* orthorhombic V2MoO8 [Cmm2]: r2SCAN+rVV10 Bader volume averaged over V sites 6.7 Å3, Bader volume averaged over Mo sites 8.8 Å3, Bader volume averaged over O sites 14.5 Å3
* tetragonal ScAg2Sb [P4/mmm]: DFT-r2SCAN Bader volume averaged over Sc sites 11.8 Å3, Bader volume averaged over Ag sites 20.6 Å3, Bader volume averaged over Sb sites 27.9 Å3
* Na3La5Cl18 [P-6]: r2SCAN+rVV10 Bader volume averaged over Na sites 10.0 Å3, Bader volume averaged over La sites 19.5 Å3, Bader volume averaged over Cl sites 28.0 Å3
* Ba2IrO4 [P21/c]: DFT-r2SCAN Bader volume averaged over Ba sites 24.7 Å3, Bader volume averaged over Ir sites 18.1 Å3, Bader volume averaged over O sites 15.1 Å3
* CsCuPuTe3 [Cmcm]: r2SCAN+rVV10 Bader volume averaged over Cs sites 38.5 Å3, Bader volume averaged over Cu sites 16.5 Å3, Bader volume averaged over Pu sites 21.5 Å3, Bader volume averaged over Te sites 43.8 Å3
* C16H20N2 [P21/c]: r2SCAN+rVV10 Bader volume averaged over C sites 10.3 Å3, Bader volume averaged over H sites 6.5 Å3, Bader volume averaged over N sites 11.1 Å3
* tetragonal Nb5Rh4Pt [P4/mmm]: DFT-r2SCAN Bader volume averaged over Nb sites 13.5 Å3, Bader volume averaged over Rh sites 17.6 Å3, Bader volume averaged over Pt sites 19.4 Å3
* monoclinic MgMn3CrO8 [C2/m]: r2SCAN+U Bader volume averaged over Mg sites 4.8 Å3, Bader volume averaged over Mn sites 7.1 Å3, Bader volume averaged over Cr sites 7.9 Å3, Bader volume averaged over O sites 13.1 Å3
* triclinic RbAsTe2 [P1]: r2SCAN+rVV10 Bader volume averaged over Rb sites 32.3 Å3, Bader volume averaged over As sites 23.3 Å3, Bader volume averaged over Te sites 46.8 Å3
* orthorhombic K3RuO3 [Cmcm]: DFT-r2SCAN Bader volume averaged over K sites 20.3 Å3, Bader volume averaged over Ru sites 23.9 Å3, Bader volume averaged over O sites 17.8 Å3
* monoclinic ScPtP [P21/m]: DFT-r2SCAN Bader volume averaged over Sc sites 10.2 Å3, Bader volume averaged over Pt sites 19.8 Å3, Bader volume averaged over P sites 17.2 Å3
* orthorhombic TiTaB2 [Amm2]: DFT-r2SCAN Bader volume averaged over Ti sites 9.1 Å3, Bader volume averaged over Ta sites 14.0 Å3, Bader volume averaged over B sites 10.2 Å3
* Ca2RhSi2 [C2/m]: DFT-r2SCAN Bader volume averaged over Ca sites 14.1 Å3, Bader volume averaged over Rh sites 23.8 Å3, Bader volume averaged over Si sites 25.3 Å3
* Nb5As4 [I4/m]: DFT-r2SCAN Bader volume averaged over Nb sites 15.2 Å3, Bader volume averaged over As sites 23.5 Å3
* monoclinic Ca3Al3P [P21/m]: DFT-r2SCAN Bader volume averaged over Ca sites 15.6 Å3, Bader volume averaged over Al sites 27.7 Å3, Bader volume averaged over P sites 41.9 Å3
* MnGe(SO4)3 [R3c]: r2SCAN+U Bader volume averaged over Mn sites 10.5 Å3, Bader volume averaged over Ge sites 6.0 Å3, Bader volume averaged over S sites 3.4 Å3, Bader volume averaged over O sites 14.9 Å3
* tetragonal cadmium indium telluride (CdIn2Te4) [I-42m]: r2SCAN+rVV10 Bader volume averaged over Cd sites 24.5 Å3, Bader volume averaged over In sites 24.5 Å3, Bader volume averaged over Te sites 43.1 Å3
* Sr4BiAs2 [I-42d]: r2SCAN+rVV10 Bader volume averaged over Sr sites 21.0 Å3, Bader volume averaged over Bi sites 52.0 Å3, Bader volume averaged over As sites 44.5 Å3
* tetragonal NaCd2AlSe4 [I-42m]: r2SCAN+rVV10 Bader volume averaged over Na sites 10.3 Å3, Bader volume averaged over Cd sites 22.3 Å3, Bader volume averaged over Al sites 6.1 Å3, Bader volume averaged over Se sites 39.0 Å3
* VWP2 [Pmc21]: DFT-r2SCAN Bader volume averaged over V sites 9.3 Å3, Bader volume averaged over W sites 14.0 Å3, Bader volume averaged over P sites 16.3 Å3
* orthorhombic CuPdGaO4 [Imma]: r2SCAN+U Bader volume averaged over Cu sites 12.7 Å3, Bader volume averaged over Pd sites 11.3 Å3, Bader volume averaged over Ga sites 7.0 Å3, Bader volume averaged over O sites 11.2 Å3
* V(PO4)F [C2/c]: r2SCAN+U Bader volume averaged over V sites 6.7 Å3, Bader volume averaged over P sites 2.7 Å3, Bader volume averaged over O sites 14.6 Å3, Bader volume averaged over F sites 13.1 Å3
* tetragonal ordered Fe3Ga0.2Al0.8 [P4/mmm]: DFT-r2SCAN Bader volume averaged over Fe sites 13.2 Å3, Bader volume averaged over Ga sites 13.0 Å3, Bader volume averaged over Al sites 7.6 Å3
* tetragonal Y5NiRu4 [P4/mmm]: DFT-r2SCAN Bader volume averaged over Y sites 14.6 Å3, Bader volume averaged over Ni sites 21.8 Å3, Bader volume averaged over Ru sites 24.9 Å3